DFT results

With TASK, we obtain for ZnIn2Se4 (zinc indium selenide) (P-42m) an electron effective mass m* of 0.19 m_e.
With rVV10, we obtain for HfSSe7Zr3 (P3m1) an elastic stiffness coefficient c33 of 43.75 GPa, an elastic stiffness coefficient c44 of 11.00 GPa and a Voigt-Reuss-Hill Poisson ratio ν_VRH of 0.239.
With PBEsol, we obtain for Au2CsF8Na (Imm2) (remark: without LO-TO splitting) an ω_max(Γ) of 605 1/cm.
Calculations on CaO8Zn7 (P3m1) with MN12-L yield a computed bandgap energy of 0.96 eV.